Computed values

Within DFT-PBEsol, Nb on the Si site (NbSi) in sinoite (Si2N2O) (1 of 16 replaced) is found to have a cell spin magnetic moment of 1 μB.
Within DFT-PBEsol, vanadium on the Si site (site 2 of 2) in SiO2 (C2/c) (1 of 18 replaced) is found to have a cell spin magnetic moment of 1 μB and a maximum spin magnetic moment on a single atom of 0.752 μB.
A neutral H vacancy (VH) (site 3 of 3) in RbKCaH4 (I4mm) (35-site supercell) was studied in AM05 (remark: doubtful: a missing or small moment may come from starting with too little spin, or none), where its cell spin magnetic moment equals 0.000 μB and its maximum spin magnetic moment on a single atom equals 0.000 μB.
Neutral Ti on the Mn site (TiMn) in TiMnO4 (Cccm) (36-site supercell) was studied in DFT (LDA), where its cell spin magnetic moment equals 15 μB and its maximum spin magnetic moment on a single atom equals 2.820 μB.